Computed values

Formula  Space group  Case  Method  Result  experiment
FeNiB2  I-4m2  -3.6% biaxial strain in the (001) plane  PBE  lattice constant a 2.848 Å; lattice constant c 15.26 Å; density 7.310 g/cm³; mean distance to the nearest neighbour 1.935 Å; shortest distance from Ni to its first shell of neighbours 2.106 Å; longest distance from Ni to its first shell of neighbours 2.205 Å  -
zinc-blende GaP  F-43m  -  HSEsol  computed smallest direct gap 2.446 eV  smallest direct gap = 2.77 eV (E0 transition)
Sb2Te3  -  nanosheet, -1.5% in-plane biaxial strain  PBE  computed band gap 0.81 eV  -
Al2Zr2O7  C2/m  at 8 GPa  r2SCAN  longest distance from Al to its first shell of neighbours 1.811 Å; change in volume -7.090 %  -